Q: What does BEEF-vdW give for a neutral Li vacancy in LiPd2 (space group Fd-3m) (24-atom cell)?
A: The density of states within about 0.4 eV of the Fermi level is 0.587 states/eV per atom.

Q: What does hybrid DFT (HSE06) give for YAgAl2 (space group C2/m)?
A: The density of states within about 0.4 eV of the Fermi level is 0.426 states/eV per atom.